Compound  Case  Method  Remark  Result
adsorbed SiF2(CH3)2 on Mo(110)  -  rev-vdW-DF2  -  ΔZPE_ads 0 eV; net adsorbate charge (Bader partitioning of the electron density) -0.09 e; adsorption-induced work function shift Δφ for a surface area of 1.12 nm² per adsorbate -0.44 eV; highest harmonic wavenumber of the adsorbate 3023 cm-1
SiH3Br adsorbed on Si-terminated ZrSi2(021) (axes c < a < b)  -  rev-vdW-DF2  -  ΔZPE_ads 0.02 eV; net adsorbate charge (Bader partitioning of the electron density) -0.14 e; adsorption-induced work function shift Δφ for a surface area of 0.92 nm² per adsorbate 0.24 eV; highest harmonic wavenumber of the adsorbate 2205 cm-1
SiH3Cl on Si-terminated RhSi(011) in the MnP structure, indexed with b < a < c  -  rev-vdW-DF2  some starts fell apart, so it may be short-lived  ΔZPE_ads -0.01 eV; net adsorbate charge (Bader partitioning of the electron density) -0.01 e; adsorption-induced work function shift Δφ for a surface area of 1.58 nm² per adsorbate 0.29 eV; highest harmonic wavenumber of the adsorbate 2124 cm-1
CH3CH(CH3)NC(CH3)NC(CH3)CH3 adsorbed on Al/Ni-terminated NiAl(110)  -  rev-vdW-DF2  -  ΔZPE_ads 0.04 eV; net adsorbate charge (Bader partitioning of the electron density) -1.17 e; adsorption-induced work function shift Δφ for a surface area of 1.64 nm² per adsorbate -0.91 eV; highest harmonic wavenumber of the adsorbate 3108 cm-1
SiH4/ScSi(010) (Sc/Si-terminated, axis convention c < a < b)  -  rev-vdW-DF2  -  ΔZPE_ads -0.01 eV; net adsorbate charge (Bader partitioning of the electron density) -0.95 e; adsorption-induced work function shift Δφ for a surface area of 1.16 nm² per adsorbate 0.86 eV; highest harmonic wavenumber of the adsorbate 2076 cm-1
EtCpH(ads) on Rh(111)  EtCpH: 1-ethylcyclopentadiene  rev-vdW-DF2  -  ΔZPE_ads -0.04 eV; net adsorbate charge (Bader partitioning of the electron density) -0.11 e; adsorption-induced work function shift Δφ for a surface area of 1.01 nm² per adsorbate -1.10 eV; highest harmonic wavenumber of the adsorbate 3035 cm-1
adsorbed Al(CH3CH(CH2)CH3)Cl2 on the Al-terminated (100) facet of RuAl  -  rev-vdW-DF2  -  ΔZPE_ads 0 eV; net adsorbate charge (Bader partitioning of the electron density) -0.47 e; adsorption-induced work function shift Δφ for a surface area of 1.07 nm² per adsorbate 0.52 eV; highest harmonic wavenumber of the adsorbate 2991 cm-1
adsorbed O3 on Ni(111)  -  rev-vdW-DF2  a stray imaginary mode, so a lower structure may lie near; some starts fell apart, so it may be short-lived  ΔZPE_ads -0.01 eV; net adsorbate charge (Bader partitioning of the electron density) -1.07 e; adsorption-induced work function shift Δφ for a surface area of 0.85 nm² per adsorbate 0.39 eV; highest harmonic wavenumber of the adsorbate 666 cm-1
AlCp adsorbed on Al/Rh-terminated RhAl(110)  -  rev-vdW-DF2  -  ΔZPE_ads 0.05 eV; net adsorbate charge (Bader partitioning of the electron density) 1.00 e; adsorption-induced work function shift Δφ for a surface area of 1.01 nm² per adsorbate -0.80 eV; highest harmonic wavenumber of the adsorbate 3158 cm-1
PF3 adsorbed on Si-terminated IrSi(011) (axes b < a < c)  -  rev-vdW-DF2  -  ΔZPE_ads 0.05 eV; net adsorbate charge (Bader partitioning of the electron density) 0.02 e; adsorption-induced work function shift Δφ for a surface area of 1.57 nm² per adsorbate 0.09 eV; highest harmonic wavenumber of the adsorbate 825 cm-1
AlHBr2 on Al/Sc-terminated Al3Sc(111)  -  rev-vdW-DF2  some starts fell apart, so it may be short-lived  ΔZPE_ads 0 eV; net adsorbate charge (Bader partitioning of the electron density) -0.91 e; adsorption-induced work function shift Δφ for a surface area of 1.16 nm² per adsorbate 0.32 eV; highest harmonic wavenumber of the adsorbate 1864 cm-1
SiBr2 adsorbed on C49 TiSi2(021) with Si termination (a < c < b setting)  -  rev-vdW-DF2  some starts fell apart, so it may be short-lived  ΔZPE_ads 0.04 eV; net adsorbate charge (Bader partitioning of the electron density) -0.20 e; adsorption-induced work function shift Δφ for a surface area of 1.36 nm² per adsorbate 0.15 eV; highest harmonic wavenumber of the adsorbate 399 cm-1
HMe-amd adsorbed on Al/Ir-terminated IrAl(110)  HMe-amd: N,N'-dimethylacetamidine  rev-vdW-DF2  -  ΔZPE_ads 0.06 eV; net adsorbate charge (Bader partitioning of the electron density) -0.89 e; adsorption-induced work function shift Δφ for a surface area of 1.02 nm² per adsorbate -1.25 eV; highest harmonic wavenumber of the adsorbate 3289 cm-1
adsorbed N2 on Ir(111)  -  rev-vdW-DF2  -  ΔZPE_ads 0.07 eV; net adsorbate charge (Bader partitioning of the electron density) -0.17 e; adsorption-induced work function shift Δφ for a surface area of 1.03 nm² per adsorbate -0.07 eV; highest harmonic wavenumber of the adsorbate 2157 cm-1
adsorbed MoO2Cl on the Mo–Si-terminated t-MoSi2(110) surface (t = tetragonal)  -  rev-vdW-DF2  -  ΔZPE_ads 0.02 eV; net adsorbate charge (Bader partitioning of the electron density) -1.19 e; adsorption-induced work function shift Δφ for a surface area of 1.25 nm² per adsorbate 0.39 eV; highest harmonic wavenumber of the adsorbate 702 cm-1
CH3NCH2 on Ni-terminated delta-Ni2Si(100) (axes b < a < c)  -  rev-vdW-DF2  -  ΔZPE_ads 0.07 eV; net adsorbate charge (Bader partitioning of the electron density) 0.04 e; adsorption-induced work function shift Δφ for a surface area of 1.05 nm² per adsorbate -1.02 eV; highest harmonic wavenumber of the adsorbate 3086 cm-1